* TiSi (space group Pnma), free-standing 0.85 nm diameter [010] nanowire, 14 atoms per repeat, as Ti7Si7: r2SCAN proportion of bulk bonds up to 3.08 Å long missing from the unrelaxed as-cut structure 29 %, fraction of atoms with CN < CN_bulk in the ideal bulk-truncated structure 86 %
* niobium monoarsenide (space group I4$_{1}$md, tetragonal), freestanding [110]-oriented nanowire, 0.96 nm in diameter,, 20 atoms per repeat, as Nb10As10: r2SCAN proportion of bulk bonds up to 3.16 Å long missing from the unrelaxed as-cut structure 23 %, fraction of atoms with CN < CN_bulk in the ideal bulk-truncated structure 70 %
* TaN (space group P-6m2), free-standing 1.07 nm diameter [0001] nanowire, 24 atoms per repeat, as Ta12N12: r2SCAN proportion of bulk bonds up to 2.67 Å long missing from the unrelaxed as-cut structure 17 %, fraction of atoms with CN < CN_bulk in the ideal bulk-truncated structure 50 %
* titanium mononitride (space group Fm-3m, cubic), freestanding [111]-oriented nanowire, 0.79 nm in diameter,, 38 atoms per repeat, as Ti19N19: r2SCAN proportion of bulk bonds up to 2.54 Å long missing from the unrelaxed as-cut structure 26 %, fraction of atoms with CN < CN_bulk in the ideal bulk-truncated structure 63 %
* nickel monosilicide (space group Pnma, orthorhombic), freestanding [100]-oriented nanowire, 0.42 nm in diameter,, 6 atoms per repeat, as Ni3Si3: r2SCAN proportion of bulk bonds up to 2.72 Å long missing from the unrelaxed as-cut structure 52 %, fraction of atoms with CN < CN_bulk in the ideal bulk-truncated structure 100 %
* moly disilicide (space group I4/mmm, tetragonal), freestanding [100]-oriented nanowire, 1.06 nm in diameter,, 21 atoms per repeat, as Mo7Si14: r2SCAN proportion of bulk bonds up to 3.13 Å long missing from the unrelaxed as-cut structure 25 %, fraction of atoms with CN < CN_bulk in the ideal bulk-truncated structure 62 %
* Al3Ti (space group I4/mmm), free-standing 0.79 nm diameter [100] nanowire, D022 structure, 12 atoms per repeat, as Al9Ti3: r2SCAN proportion of bulk bonds up to 3.24 Å long missing from the unrelaxed as-cut structure 36 %, fraction of atoms with CN < CN_bulk in the ideal bulk-truncated structure 100 %
* copper (space group Fm-3m, cubic), freestanding [111]-oriented nanowire, 0.57 nm in diameter,, 14 atoms per repeat: r2SCAN proportion of bulk bonds up to 3.03 Å long missing from the unrelaxed as-cut structure 43 %, fraction of atoms with CN < CN_bulk in the ideal bulk-truncated structure 100 %
* molybdenum (space group Im-3m, cubic), freestanding [110]-oriented nanowire, 0.6 nm in diameter,, 8 atoms per repeat: r2SCAN proportion of bulk bonds up to 3.28 Å long missing from the unrelaxed as-cut structure 46 %, fraction of atoms with CN < CN_bulk in the ideal bulk-truncated structure 100 %
* NiAl (space group Pm-3m), free-standing 2.14 nm diameter [100] nanowire, 88 atoms per repeat, as Al44Ni44: r2SCAN proportion of bulk bonds up to 2.97 Å long missing from the unrelaxed as-cut structure 11 %, fraction of atoms with CN < CN_bulk in the ideal bulk-truncated structure 41 %
* rhodium monosilicide (space group P2$_{1}$3, cubic), freestanding [110]-oriented nanowire, 0.44 nm in diameter,, 8 atoms per repeat, as Rh4Si4: r2SCAN proportion of bulk bonds up to 2.98 Å long missing from the unrelaxed as-cut structure 60 %, fraction of atoms with CN < CN_bulk in the ideal bulk-truncated structure 100 %
* metallic rhodium (space group Fm-3m, cubic), freestanding [111]-oriented nanowire, 0.8 nm in diameter,, 24 atoms per repeat: r2SCAN proportion of bulk bonds up to 3.23 Å long missing from the unrelaxed as-cut structure 33 %, fraction of atoms with CN < CN_bulk in the ideal bulk-truncated structure 92 %
* nickel disilicide (space group Fm-3m, cubic), freestanding [110]-oriented nanowire, 1.97 nm in diameter,, 89 atoms per repeat, as Ni30Si59: r2SCAN proportion of bulk bonds up to 2.8 Å long missing from the unrelaxed as-cut structure 12 %, fraction of atoms with CN < CN_bulk in the ideal bulk-truncated structure 42 %
* ruthenium monosilicide (space group Pm-3m, cubic), freestanding [100]-oriented nanowire, 0.47 nm in diameter,, 4 atoms per repeat, as Ru2Si2: r2SCAN proportion of bulk bonds up to 3.03 Å long missing from the unrelaxed as-cut structure 50 %, fraction of atoms with CN < CN_bulk in the ideal bulk-truncated structure 100 %
* aluminium (space group Fm-3m, cubic), freestanding [110]-oriented nanowire, 1.98 nm in diameter,, 55 atoms per repeat: r2SCAN proportion of bulk bonds up to 3.38 Å long missing from the unrelaxed as-cut structure 13 %, fraction of atoms with CN < CN_bulk in the ideal bulk-truncated structure 42 %
* cobalt metal (space group P6$_{3}$/mmc, hexagonal), freestanding [2-1-10]-oriented nanowire, 0.98 nm in diameter,, 18 atoms per repeat: PBEsol proportion of bulk bonds up to 2.92 Å long missing from the unrelaxed as-cut structure 22 %, fraction of atoms with CN < CN_bulk in the ideal bulk-truncated structure 67 %
* Ag (space group Fm-3m), free-standing 0.87 nm diameter [100] nanowire, 14 atoms per repeat: r2SCAN proportion of bulk bonds up to 3.48 Å long missing from the unrelaxed as-cut structure 33 %, fraction of atoms with CN < CN_bulk in the ideal bulk-truncated structure 86 %
* tantalum metal (space group Im-3m, cubic), freestanding [111]-oriented nanowire, 1.73 nm in diameter,, 37 atoms per repeat: r2SCAN proportion of bulk bonds up to 3.44 Å long missing from the unrelaxed as-cut structure 16 %, fraction of atoms with CN < CN_bulk in the ideal bulk-truncated structure 49 %